DFT results

Q: What does phonons alone in PBEsol, at 300 K give for V₂AlC MAX phase [P6₃/mmc, #194]?
A: The electron mean free path at 300 K is 8.1 nm.

Task: estimate the phonons alone in r²SCAN, at 300 K result for Ta₃ReTc₂ [P4/mmm, #123].
Answer: electron mean free path at 300 K 48.9 nm